Computed values

## [As(HPO4)(OH)4]⁻ in aqueous solution, trigonal bipyramidal, singlet, ligand bound by 1 phosphoryl O, protonated at phosphoryl O; ligand, in any protonation state: phosphate
ωB97M-V/SMD//B3LYP-D4 with no outer waters results
Wiberg bond order from As to the ligand's phosphoryl O: 0.54
lowest As–OH Wiberg bond index: 0.67
largest As–hydroxide Wiberg bond order: 0.82

## single N-for-O substitution in an amorphous oxide with cation composition In:Ga:Zn = 2:2:1, O site, originally CN = 3 with r(O–In) = 2.05, 2.07, 2.14 Å, EC − EF = 0, w.r.t. ½N2 and ½O2
r²SCAN results
remark: a learned potential made the glass; not checked against measurements, and a related check on crystals missed; one site in one model
formation energy at charge +1: 5.22 eV
formation energy at charge -1: 4.09 eV